At the optB88-vdW//rev-vdW-DF2 level, CO* decomposition to C* and O* over carbon-covered Mo(110) (8.9 C adatoms per nm²) (A = 1.12 nm²) (remark: the same calculation in rev-vdW-DF2 missed its lab check on clean surfaces' barriers; the layer has a lower arrangement that the search missed; the surface itself rearranges; the layer rearranges into a higher form than its reference, and a lower one may exist; may include a further rebuilding of the surface; any barrier to entering the layer is left out) shows a transition-state energy referenced to the vapor-phase reactant of -1.50 eV.

At the DD-PBE0 level, STHs (O-O peroxide defect, q = +2) in a-In-Zn-O (In/Zn = 1/1) (on atoms within a few Å of an O site at the top of the valence band, originally bonded to Zn at 1.95 Å, Zn at 1.97 Å, Zn at 2.00 Å, In at 2.23 Å, Fermi level at the conduction band minimum, against the perfect film) (remark: a learned potential made the glass; not checked against measurements, and a related check on crystals missed; one site in one model) shows a formation energy at charge +2 of 3.43 eV.

According to RPBE//r2SCAN+rVV10, the etch step *TiCl + *Cl → TiCl2(g) (the Ti is an adatom, and takes Cl from the terrace) on Ti(0001) with 0.8 Cl per nm² on its terrace (1.19 nm² cell) (remark: not checked against measurements; its electronic state is in doubt; r2SCAN+rVV10's magnetism here may be an artefact; the open-shell product is less sure; the saddle may be that of another motion) has an overall activation energy with desorption included, taken as the largest climb from any state to a later one of 3.58 eV.

According to PBEsol ΔSCF on r2SCAN geometries, an O atom (bonded to 3 Hf at 2.01 to 2.25 Å; 2.8 Å from the defect's centre; 3.0 Å into the monoclinic HfO2(010) from the electrode's outer plane) at a Ti vacancy (in the electrode's outer plane) in a stack of TiN(001)/monoclinic HfO2(010)/TiN(001) capacitor (remark: atoms' shifts narrowly missed their lab check; one small model of the interface; the stack has a lower, rebuilt form; the shift's zero is unsure by a few tenths of an eV) has an O 1s binding energy shift referenced to the average in defect-free monoclinic HfO2(010) at 3–5.5 Å from the metal of -1.03 eV, an initial-state contribution to the O 1s core-level shift relative to the average line 3 to 5.5 Å from the metal in defect-free monoclinic HfO2(010) of -1.01 eV and an O 1s core-level shift due to final-state effects, taking as reference the mean line 3 to 5.5 Å from the metal in the defect-free monoclinic HfO2(010) film of -0.02 eV.

According to B2GP-PLYP-D3(BJ)//ωB97X-D3(BJ), the gas-phase dissociation MoCp2H2 → MoCpH2 + Cp (remark: not checked against measurements) has a bond strength (BDE, 0 K) of 5.48 eV.

According to rev-vdW-DF2, SiHF* → SiH* + F* on the Si-terminated (10-11) surface of hexagonal MoSi2 (remark: not checked against measurements) has a reaction energy E_rxn, non-interacting separate adsorbates of -0.17 eV.

According to DD-r2SCAN, P_O in baddeleyite-type HfO2 (O site with Hf coordination number 3 and average bond distance 2.08 Å, supercell moment 0 μB for charge +1, 1 μB for charge 0) (remark: it has rearranged away from the named sites; a lower electronic state was found; one charge is never the lowest (negative U); such values missed their lab check) has an Eem for electron capture at q = +1 (vertical, if radiative) of 0.59 eV and a vertical defect-to-conduction-band transition energy, initial charge 0 of 4.78 eV.

At the PBEsol level, the anatase polymorph of TiO2 doped substitutionally with 1 Y (for Ti) and interstitially with 1 Li per 8 formula units (most favorable arrangement found, P1 symmetry, no external stress, a ≤ b in the ideal anatase frame) (remark: not checked against measurements; functionals give different space groups) shows an a of 3.790 Å, a lattice parameter b of 3.870 Å, a cell parameter along the c axis of 9.963 Å, a cell volume per formula unit of 36.54 Å^3 and a max. cell-angle deviation from 90° of 0.2 °.

At the ωB97M-V//ωB97X-D3(BJ) level, Cl⁻ formation from gaseous AlCl2 by electron-induced ion-pair dissociation, leaving AlCl⁺ (remark: not checked against measurements) shows a thermodynamic threshold (T = 0 K) of 8.54 eV.

According to r2SCAN+rVV10, the reaction Br* + H* → HBr(g) (recombinative desorption) at two neighbouring rebonded atoms at a step's foot (Si-Br and Si-H) on otherwise Cl-covered Si(001)-2×1 with rebonded SB steps (4.73 nm² cell) (remark: this method missed its lab check on barriers; the saddle may be that of another motion) has a barrier height of 2.93 eV, an Eb,rev referenced to the adsorbed products of 0.06 eV and an overall reaction barrier, maximum energy rise from any state to a subsequent state, including product desorption of 3.21 eV.

At the rev-vdW-DF2 level, an adlayer of atomic O on N-terminated ε-TaN(10-11) (1.12 nm² cell) (remark: the surface itself rearranges; may be far too high, as forms that rebuild the surface were set aside) shows a work function at a coverage of 17.9 per nm² of 6.27 eV and a mean Bader charge per adsorbate at 17.9 per nm² of -0.98 e.

At the r2SCAN ΔSCF level, the metal atom (of those within 4 Å) whose 1s level changes most at an O vacancy (charge +2) in amorphous In-Ga-Zn oxide (In:Ga:Zn = 4:2:3) (remark: not checked against measurements; a learned potential made the glass; without the cell's charged background, about 0.2 eV higher per unit of positive charge; some sites include a lasting rearrangement of the glass) shows a mean shift in In 3d core-electron binding energy (ΔCEBE) across 8 sites where the atom is indium, measured from that element's average in the defect-free film of 0.54 eV, a lower end of the range of In 3d binding-energy shifts ΔEb at 8 In sites (zero at the In mean of the film without defects) of 0.36 eV, a shift in In 3d core-electron binding energy (ΔCEBE) from the In average of the film without defects, maximum of 8 indium sites of 0.69 eV, a ΔEB(In 3d) relative to the In average in the defect-free film (mean of the 3 sites coordinated to 4 O) of 0.62 eV and a ΔEB(In 3d) relative to the In average in the defect-free film (mean of the 5 sites coordinated to 5 O) of 0.49 eV.